crystal  space group  case  theory  isomer shift against a source of ¹⁸⁹Ir (Os) [mm/s]
Ba3Y2OsO9  #164  189Os Mössbauer spectrum  DFT (r2SCAN)  -1.01